Calculated properties

According to GGA-PBEsol, the (100) surface of ZrTiSi2 (space group Pmn21) (5.5 Å film) has a work function φ of 3.92 eV.

At the vdW-DF-C09 level, the (010) facet of WTiO4 (space group Cmmm) (13.9 Å film) shows a work function φ of 4.74 eV.

According to GGA-PBEsol, the (010) facet of AuAl (space group P21/m) (5.2 Å film) has a work function φ of 4.35 eV.

According to r²SCAN, the (10-10) facet of 1T-lithium titanium disulfide (11.7 Å film) has a work function φ of 4.56 eV.

At the GGA-PBE level, the (110) facet of cubic lutetium dihydride (10.6 Å film) shows a work function φ of 1.97 eV.

At the GGA-PBEsol level, a slab cut parallel to the (11-20) plane of calcium disilicide (about 12 Å thick) shows a work function φ of 3.99 eV.

According to LDA, the (100) facet of Co2NiSi6 (space group I4/mmm) (5.6 Å film) has a work function φ of 4.95 eV.

According to GGA-PBEsol, the (100) surface of CoPd (space group Pmmn) (7.9 Å film) has a work function φ of 4.60 eV.

At the GGA-PBEsol level, the (010) facet of Fe3Ni2 (space group Fmmm) (5.6 Å film) shows a work function φ of 4.89 eV.

According to GGA-PBEsol, the (010) facet of AuCuIn8 (space group C222) (6.0 Å film) has a work function φ of 4.05 eV.

At the GGA-PBEsol level, a (111) film of LiAl3 (about 12 Å thick, with Mg for the outermost Al) shows a work function φ of 3.89 eV.

According to revPBE, the (101) facet of LaMn2Si2 (space group I4/mmm) (11.3 Å film) has a work function φ of 4.28 eV.

According to GGA-PBEsol, the (11-20) facet of BiPd (space group P63/mmc) (4.3 Å film) has a work function φ of 3.76 eV.

At the GGA-PBEsol level, a slab cut parallel to the (11-20) plane of tantalum(III) nitride (about 10 Å thick, with Nb for the outermost Ta) shows a work function φ of 4.05 eV.

At the GGA-PBEsol level, the (11-20) surface of Ti2N (space group R-3m) (7.5 Å film) shows a work function φ of 3.29 eV.

According to PBEsol+U, a slab cut parallel to the (10-10) plane of dititanium monoxide (about 10 Å thick, with Co for the outermost Ti) has a work function φ of 3.33 eV.

At the GGA-PBE level, the (001) facet of orthorhombic platinum monogermanide (6.1 Å film) shows a work function φ of 4.61 eV.

At the AM05 level, the (101) surface of TaP4 (space group P4/mmm) (8.1 Å film) shows a work function φ of 4.50 eV.

According to r²SCAN, a (0001) film of Ti (about 12 Å thick, with Ta for the outermost Ti) has a work function φ of 5.04 eV.

According to GGA-PBEsol, the (001) facet of W2MoSi6 (space group C222) (19.8 Å film) has a work function φ of 4.35 eV.

According to GGA-PBEsol, the (11-20) facet of molybdenum monophosphide (space group P-6m2) (11.3 Å film) has a work function φ of 4.66 eV.

At the RPBE level, a slab cut parallel to the (0001) plane of metallic silver (about 7 Å thick, with Co for the outermost Ag) shows a work function φ of 4.66 eV.

According to r²SCAN, the (010) facet of molybdenum diphosphide (space group Cmc21) (22.5 Å film) has a work function φ of 4.90 eV.

According to GGA-PBE, the (11-20) surface of LiAuSn (space group P63/mmc) (9.5 Å film) has a work function φ of 4.33 eV.